Calculated properties

Within rev-vdW-DF2, surface-bound CH<sub>3</sub>CCH on PtSi (011) in the b < a < c axis setting, Si-terminated (remark: this method missed its lab check on binding energies) is found to have a harmonic free energy of adsorption at 10 Pa (200 °C) of -0.92 eV, a harmonic free energy of adsorption at 10 Pa (300 °C) of -0.66 eV and a harmonic free energy of adsorption at 10 Pa (400 °C) of -0.40 eV.

An O atom (bonded to 3 Ga; to 4 Ga without the defect; 2.79 Å from the defect) at interstitial H (charge +1; as a hydroxyl; nearest metals Ga at 2.5 Å, Ga at 2.7 Å, Ga at 2.8 Å, Ga at 2.8 Å and Ga at 2.8 Å) in amorphous Ga2O3 was studied in LAK on r2SCAN geometries (remark: such values missed their lab check; a learned potential made the glass; the sign means little, as η is near 1), where its quadrupole coupling C_Q of ¹⁷O equals 3.88 MHz.

Within PBEsol on rescaled r2SCAN geometries, a free-standing [111] NW (diameter 0.98 nm) of Ag [Fm-3m] (31 atoms per unit cell, T = 300 K, transport along the wire axis) (remark: not checked against measurements) is found to have a ballistic conductance (Fermi level shifted by -0.2 eV) of 3.51 G₀, a ballistic conductance (Fermi level shifted by -0.1 eV) of 6.01 G₀, a ballistic conductance (Fermi level shifted by +0.1 eV) of 5.05 G₀ and a ballistic conductance (Fermi level shifted by +0.2 eV) of 5.65 G₀.

Within HSE06 + Boltzmann transport with a constant relaxation time, ThCr2Si2-type SrCo<sub>2</sub>Si<sub>2</sub> (r2SCAN-relaxed structure) (remark: the same calculation in r2SCAN missed its lab check on Hall coefficients for a constant mean free path; the mean Hall coefficient's sign depends on the scattering that is assumed) is found to have an ordinary weak-field Hall coefficient at 295 K (negative if electron-like) (field along a) of 5.63 ×10⁻¹⁰ m³/C, an ordinary weak-field Hall coefficient at 295 K (negative if electron-like) (field along c) of -2.05 ×10⁻¹⁰ m³/C and an ordinary weak-field Hall coefficient at 295 K (negative if electron-like) (averaged over directions) of 3.07 ×10⁻¹⁰ m³/C.